DFT results

compound  method  remark  refractive index at 633 nm
amorphous In82Hf18 oxide  r²SCAN with HSE06's shift  a learned potential made the glass  2.090